Computed values

We ran r²SCAN on a (110) film of Ta (about 14 Å thick) and found that its average DOS within approximately ±0.2 eV of the Fermi level is 1.192 states/eV per atom.
We ran GGA-PBEsol on a (0001) slab of Sb (ca. 15 Å thick, outermost antimony exchanged for germanium) and found that its average DOS within approximately ±0.2 eV of the Fermi level is 0.537 states/eV per atom.
We ran GGA-PBE on a WC-type NbN(11-20) slab (film 8.9 angstroms in thickness) and found that its average DOS within approximately ±0.2 eV of the Fermi level is 0.570 states/eV per atom.
When a trigonal GeSi$_{3}$C$_{3}$Sn(11-20) slab in P3m1, No. 156 (film 8.5 angstroms in thickness) is calculated with GGA-PBE, the average DOS within approximately ±0.2 eV of the Fermi level is 0.301 states/eV per atom.
We ran r²SCAN on trigonal CoNi$_{2}$ in P-3m1, No. 164 and found that its average DOS within approximately ±0.2 eV of the Fermi level is 1.003 states/eV per atom, its ⟨v$_{F}$⟩ is 3.599 10⁵ m/s, its electron spin polarization in an energy window around E$_{F}$ is -73.02 % and its largest local magnetic moment (spin contribution) is 1.890 Bohr magnetons.
We ran GGA-PBE on a tetragonal InGaBi$_{2}$(001) slab in P4$_{2}$/nmc, No. 137 (film 9.9 angstroms in thickness) (remark: doubtful) and found that its average DOS within approximately ±0.2 eV of the Fermi level is 0.371 states/eV per atom.
We ran rSCAN on face-centered cubic Zn and found that its average DOS within approximately ±0.2 eV of the Fermi level is 0.297 states/eV per atom.
We ran GGA-PBE on the (11-20) surface of AgAl in R-3m (5.9 Å film) and found that its average DOS within approximately ±0.2 eV of the Fermi level is 0.316 states/eV per atom.
We ran MS2 on a (100) film of TaGa2Al (about 8 Å thick, with Tl for the outermost Al) and found that its average DOS within approximately ±0.2 eV of the Fermi level is 0.554 states/eV per atom.
When the (001) surface of B20 PtAl in P213 (9.8 Å film) is calculated with r²SCAN, the average DOS within approximately ±0.2 eV of the Fermi level is 0.279 states/eV per atom.
When a rutile VO$_{2}$(100) slab in P4$_{2}$/mnm, No. 136 (film 4.5 angstroms in thickness) is calculated with DFT-LDA, the average DOS within approximately ±0.2 eV of the Fermi level is 0.949 states/eV per atom.
When a cubic RuCoNiAl(110) slab in F-43m, No. 216 (film 4.1 angstroms in thickness) is calculated with GGA-PBEsol, the average DOS within approximately ±0.2 eV of the Fermi level is 1.276 states/eV per atom, the electron spin polarization in an energy window around E$_{F}$ is -35.34 % and the largest local magnetic moment (spin contribution) is 1.641 Bohr magnetons.
When a rhombohedral NaMoO$_{2}$(11-20) slab in R-3m, No. 166 (film 8.5 angstroms in thickness) is calculated with RPBE, the average DOS within approximately ±0.2 eV of the Fermi level is 0.351 states/eV per atom.
When rhombohedral HfNbCN in R3m, No. 160 is calculated with DFT-LDA, the average DOS within approximately ±0.2 eV of the Fermi level is 0.337 states/eV per atom and the ⟨v$_{F}$⟩ is 6.575 10⁵ m/s.
We ran GGA-PBEsol on the (11-20) surface of RhCo in P-6m2 (6.5 Å film) and found that its average DOS within approximately ±0.2 eV of the Fermi level is 1.372 states/eV per atom, its electron spin polarization in an energy window around E$_{F}$ is -40.88 % and its largest local magnetic moment (spin contribution) is 2.086 Bohr magnetons.
We ran GGA-PBEsol on the (110) surface of TaRe2 in I4/mmm (4.5 Å film) and found that its average DOS within approximately ±0.2 eV of the Fermi level is 0.821 states/eV per atom.